Calculated properties

Q: What does HSE06 (relaxed in HSE06) give for one Cl atom replacing one O atom in amorphous In-Ga oxide (In:Ga atomic ratio 1:1) (remark: a learned potential made the glass; not checked against measurements; a lower hop is often missed; one hop doesn't show how mobile it is)?
A: The standard deviation over sites of the lowest single-hop barrier (charge +1, Cl moves to another place) is 0.64 eV.

Task: estimate the HSE06 (relaxed in HSE06) result for interstitial Cl in amorphous In-Zn-O with an In/Zn atomic ratio of 1/2 (remark: a learned potential made the glass; not checked against measurements; a lower hop is often missed; one hop doesn't show how mobile it is; the sites that gave a value needn't be typical).
Answer: standard deviation over sites of the lowest single-hop barrier (charge -1, Cl moves to another place) 0.23 eV